Computed values

Within r2SCAN, Ta7Cu3O19 [P6_3/m, No. 176] is found to have a formation energy of -2.67 eV atom⁻¹.
Mo8Si15 [C2/m, No. 12] was studied in r2SCAN, where its formation energy equals -0.43 eV atom⁻¹.
Within r²SCAN+U, Ni2CrVO6 [R3] is found to have a formation energy of -1.90 eV atom⁻¹.
Cu2GeTe2Se [Imm2] was studied in r²SCAN+rVV10, where its formation energy equals -0.14 eV atom⁻¹.
In4RaSe7 [Pc, No. 7] was studied in r2SCAN, where its formation energy equals -0.99 eV atom⁻¹.
ScTi4N5 [Immm] was studied in r2SCAN, where its formation energy equals -1.99 eV atom⁻¹.
Within r2SCAN, TiZn2GeN4 [Pc, No. 7] is found to have a formation energy of -0.68 eV atom⁻¹.
Within HSEsol, ZrSnO4 [Cmmm] is found to have a formation energy of -2.69 eV atom⁻¹.
Within r²SCAN+rVV10, LaTlSe2 [R-3m, No. 166] is found to have a formation energy of -1.65 eV atom⁻¹.
Within r2SCAN, MgCaSi2As4 [I-4, No. 82] is found to have a formation energy of -0.51 eV atom⁻¹.
Within r2SCAN, Sc4Ru2ZnAl [P4/mmm] is found to have a formation energy of -0.54 eV atom⁻¹.
ordered Mg0.2Zn0.8O [P3m1, No. 156] was studied in r2SCAN, where its formation energy equals -1.88 eV atom⁻¹.